At the r2SCAN ΔSCF on r2SCAN+rVV10 geometries level, a surface Hf atom (bonded to 6 O, and to N of the adsorbate; 1.0 Å below the adsorbate-free surface's top heavy atom) beside reacted ZrCp(NMe2)3 (turned into C11H24N3Zr (with H from the slab, on Hf and O)) on HfO2(001) (monoclinic, hydroxylated, bridging OH at 7.6 nm⁻²) (coverage 0.95 × 10¹⁴ cm⁻²) (remark: its lab check passed, but had no case like this; its calibration, in a metal, may not carry over; other products may be lower; less sure for a transition metal in a compound) shows a core-level Hf 4f7/2 binding energy (from the vacuum level of the adsorbate-free surface, calibrated to one measured line) of 21.53 eV.